Simulation summary

Mg3WN3 (Cmcm), O substituting for N (site 1 of 2), 16.7% O
functional: DFT (r2SCAN)
remark: doubtful: the result may have an error that comes from the set-up or the analysis
⟨d_NN⟩ (dopant site, 6-fold coordination): 2.205 Å

AgInSe2 (R-3m), C substituting for Se, 3.85% C
functional: DFT (r2SCAN)
⟨d_NN⟩ (dopant site, 6-fold coordination): 2.394 Å
change in cell volume per atom: -1.478 %

Cs2SnHgBr6 (Fm-3m), In substituting for Sn, 1 in 4
functional: DFT (r2SCAN)
⟨d_NN⟩ (dopant site, 6-fold coordination): 2.699 Å
change in cell volume per atom: -0.636 %

titanium(IV) oxide-II (Pbcn), potassium-for-titanium substitution, 1-in-8 replacement
functional: hybrid DFT (HSE06)
⟨d_NN⟩ (dopant site, 6-fold coordination): 2.545 Å
change in cell volume per atom: 15.03 %

AgNaF2 (P63/mmc), cadmium-for-sodium substitution, 1-in-8 replacement
functional: DFT (r2SCAN)
remark: doubtful: two programs disagree under PBEsol
⟨d_NN⟩ (dopant site, 6-fold coordination): 2.255 Å

SnPb5S5Te (P3m1), aluminum-for-tin substitution, 1-in-4 replacement
functional: r2SCAN+rVV10
⟨d_NN⟩ (dopant site, 6-fold coordination): 2.996 Å
change in cell volume per atom: -0.775 %

SnPb6S7 (R-3), selenium-for-sulfur substitution (next to 5 Pb and 1 Sn), x_Se = 14.3%
functional: hybrid DFT (HSE06)
⟨d_NN⟩ (dopant site, 6-fold coordination): 3.049 Å

Cd4Pt2Sr (P42/mnm), iridium-for-platinum substitution, 1-in-8 replacement
functional: DFT (r2SCAN)
⟨d_NN⟩ (dopant site, 6-fold coordination): 2.743 Å
change in cell volume per atom: -0.233 %